G0W0@ωB97X-D3(BJ)//ωB97X-D3(BJ) gives gaseous Ru(OMe)2 (name: dimethoxoruthenium) (remark: not checked against measurements) a binding energy of occupied level 7, counted from the highest, with levels of like energy grouped of 10.5 eV, a binding energy of occupied level 8, counted from the highest, with levels of like energy grouped of 10.6 eV, a binding energy of occupied level 9, counted from the highest, with levels of like energy grouped of 10.8 eV, a binding energy of occupied level 10, counted from the highest, with levels of like energy grouped of 11.3 eV, a binding energy of occupied level 11, counted from the highest, with levels of like energy grouped of 11.4 eV and a binding energy of occupied level 12, counted from the highest, with levels of like energy grouped of 12.0 eV.

G0W0@ωB97X-D3(BJ)//ωB97X-D3(BJ) gives gaseous W(PF3) (name: (trifluorophosphine)tungsten) (remark: not checked against measurements; a ground state's spin is unsure) a binding energy of occupied level 7, counted from the highest, with levels of like energy grouped of 12.7 eV, a binding energy of occupied level 8, counted from the highest, with levels of like energy grouped of 13.1 eV, a binding energy of occupied level 9, counted from the highest, with levels of like energy grouped of 14.9 eV, a binding energy of occupied level 10, counted from the highest, with levels of like energy grouped of 15.4 eV, a binding energy of occupied level 11, counted from the highest, with levels of like energy grouped of 15.6 eV and a binding energy of occupied level 12, counted from the highest, with levels of like energy grouped of 16.5 eV.

G0W0@ωB97X-D3(BJ)//ωB97X-D3(BJ) predicts that gaseous SiH3(NEtMe) (name: (ethylmethylamino)silane) has a binding energy of occupied level 7, counted from the highest, with levels of like energy grouped of 15.1 eV, a binding energy of occupied level 8, counted from the highest, with levels of like energy grouped of 15.9 eV, a binding energy of occupied level 9, counted from the highest, with levels of like energy grouped of 16.0 eV and a binding energy of occupied level 10, counted from the highest, with levels of like energy grouped of 17.9 eV.

G0W0@ωB97X-D3(BJ)//ωB97X-D3(BJ) gives gaseous MoClBr4 (name: tetrabromochloromolybdenum) (remark: not checked against measurements) a binding energy of occupied level 7, counted from the highest, with levels of like energy grouped of 11.9 eV, a binding energy of occupied level 8, counted from the highest, with levels of like energy grouped of 12.4 eV, a binding energy of occupied level 9, counted from the highest, with levels of like energy grouped of 12.8 eV, a binding energy of occupied level 10, counted from the highest, with levels of like energy grouped of 13.2 eV, a binding energy of occupied level 11, counted from the highest, with levels of like energy grouped of 13.4 eV and a binding energy of occupied level 12, counted from the highest, with levels of like energy grouped of 13.5 eV.

G0W0@ωB97X-D3(BJ)//ωB97X-D3(BJ) predicts that gaseous BH2(NHMe) (name: (methylamino)borane) has a binding energy of occupied level 7, counted from the highest, with levels of like energy grouped of 18.3 eV.

G0W0@ωB97X-D3(BJ)//ωB97X-D3(BJ) gives gaseous TaEtCl2 (name: dichloro(ethyl)tantalum) (remark: not checked against measurements; a ground state's spin is unsure) a binding energy of occupied level 7, counted from the highest, with levels of like energy grouped of 12.7 eV, a binding energy of occupied level 8, counted from the highest, with levels of like energy grouped of 13.0 eV, a binding energy of occupied level 9, counted from the highest, with levels of like energy grouped of 13.2 eV, a binding energy of occupied level 10, counted from the highest, with levels of like energy grouped of 14.1 eV, a binding energy of occupied level 11, counted from the highest, with levels of like energy grouped of 14.7 eV and a binding energy of occupied level 12, counted from the highest, with levels of like energy grouped of 15.4 eV.

G0W0@ωB97X-D3(BJ)//ωB97X-D3(BJ) predicts that gaseous Al(SiMe3)Cl (name: chloro(trimethylsilyl)aluminium) (remark: not checked against measurements) has a binding energy of occupied level 7, counted from the highest, with levels of like energy grouped of 13.8 eV, a binding energy of occupied level 8, counted from the highest, with levels of like energy grouped of 13.9 eV, a binding energy of occupied level 9, counted from the highest, with levels of like energy grouped of 14.0 eV, a binding energy of occupied level 10, counted from the highest, with levels of like energy grouped of 14.6 eV, a binding energy of occupied level 11, counted from the highest, with levels of like energy grouped of 14.8 eV and a binding energy of occupied level 12, counted from the highest, with levels of like energy grouped of 15.9 eV.

G0W0@ωB97X-D3(BJ)//ωB97X-D3(BJ) gives gaseous SeCl(NEtMe) (name: chloro(ethylmethylamido)selenium) a binding energy of occupied level 7, counted from the highest, with levels of like energy grouped of 13.2 eV, a binding energy of occupied level 8, counted from the highest, with levels of like energy grouped of 13.5 eV, a binding energy of occupied level 9, counted from the highest, with levels of like energy grouped of 14.1 eV, a binding energy of occupied level 10, counted from the highest, with levels of like energy grouped of 15.1 eV, a binding energy of occupied level 11, counted from the highest, with levels of like energy grouped of 15.7 eV and a binding energy of occupied level 12, counted from the highest, with levels of like energy grouped of 16.2 eV.

G0W0@ωB97X-D3(BJ)//ωB97X-D3(BJ) predicts that gaseous SeMe(NHtBu) (name: (tert-butylamido)(methyl)selenium) has a binding energy of occupied level 7, counted from the highest, with levels of like energy grouped of 13.2 eV, a binding energy of occupied level 8, counted from the highest, with levels of like energy grouped of 14.0 eV, a binding energy of occupied level 9, counted from the highest, with levels of like energy grouped of 14.7 eV, a binding energy of occupied level 10, counted from the highest, with levels of like energy grouped of 15.4 eV, a binding energy of occupied level 11, counted from the highest, with levels of like energy grouped of 16.1 eV and a binding energy of occupied level 12, counted from the highest, with levels of like energy grouped of 18.3 eV.

G0W0@ωB97X-D3(BJ)//ωB97X-D3(BJ) predicts that gaseous FeCpMe(CO)2 (name: dicarbonyl(cyclopentadienyl)(methyl)iron) (remark: not checked against measurements) has a binding energy of occupied level 7, counted from the highest, with levels of like energy grouped of 12.9 eV, a binding energy of occupied level 8, counted from the highest, with levels of like energy grouped of 13.6 eV, a binding energy of occupied level 9, counted from the highest, with levels of like energy grouped of 14.1 eV, a binding energy of occupied level 10, counted from the highest, with levels of like energy grouped of 14.4 eV, a binding energy of occupied level 11, counted from the highest, with levels of like energy grouped of 14.7 eV and a binding energy of occupied level 12, counted from the highest, with levels of like energy grouped of 15.5 eV.

G0W0@ωB97X-D3(BJ)//ωB97X-D3(BJ) predicts that gaseous SiMe2(NMe2)2 (name: bis(dimethylamino)dimethylsilane) has a binding energy of occupied level 7, counted from the highest, with levels of like energy grouped of 14.0 eV, a binding energy of occupied level 8, counted from the highest, with levels of like energy grouped of 14.5 eV, a binding energy of occupied level 9, counted from the highest, with levels of like energy grouped of 15.0 eV, a binding energy of occupied level 10, counted from the highest, with levels of like energy grouped of 15.4 eV, a binding energy of occupied level 11, counted from the highest, with levels of like energy grouped of 16.0 eV and a binding energy of occupied level 12, counted from the highest, with levels of like energy grouped of 16.9 eV.

G0W0@ωB97X-D3(BJ)//ωB97X-D3(BJ) gives gaseous NbCl4(NHtBu) (name: (tert-butylamido)tetrachloroniobium) (remark: not checked against measurements) a binding energy of occupied level 7, counted from the highest, with levels of like energy grouped of 12.9 eV, a binding energy of occupied level 8, counted from the highest, with levels of like energy grouped of 12.9 eV, a binding energy of occupied level 9, counted from the highest, with levels of like energy grouped of 13.3 eV, a binding energy of occupied level 10, counted from the highest, with levels of like energy grouped of 13.5 eV, a binding energy of occupied level 11, counted from the highest, with levels of like energy grouped of 13.6 eV and a binding energy of occupied level 12, counted from the highest, with levels of like energy grouped of 13.7 eV.